Computed values

[HSE06 (relaxed in HSE06)] H at an interstitial site in amorphous Ga-Zn oxide (Ga:Zn = 1:5 at. ratio), 150-atom sample no. 2 (remark: a learned potential made the glass; the activation energy is too high, to judge by measurements): long-range diffusion barrier relative to the most stable site, q = +1 = 1.69 eV